Q: What does DFT (r2SCAN) give for As_N at a c-type screw threading dislocation in GaN (gallium nitride) [P6₃mc, hexagonal] (pure screw, b = [0001] along its own line, minimum-energy core found, single defect in a cell 10.4 Å long along the line)?
A: The shortest bond length of As at the dislocation core in the +2 charge state is 1.86 Å, the q_Löwdin(As) at the dislocation core, defect charge q = +2 is 0.48 e, the core-centre distance of the minimum-energy site, charge +2 is 0.3 Å and the Voronoi excess volume, before segregation, of its most favourable core site at charge +2 is -3.9 %.

Q: What does DFT (r2SCAN) give for As on C's site at the Lomer edge dislocation in C [Fd-3m] (Burgers vector 1/2⟨110⟩, line along ⟨110⟩, glide plane (001), core structure: 5/7 ring, one defect per 10.1 Å of line) (remark: the crystal between the cell's cores is strongly sheared)?
A: The shortest bond length of As at the dislocation core in the +1 charge state is 1.84 Å, the q_Löwdin(As) at the dislocation core, defect charge q = +1 is 1.11 e, the core-centre distance of the minimum-energy site, charge +1 is 1.4 Å and the Voronoi excess volume, before segregation, of its most favourable core site at charge +1 is 29.4 %.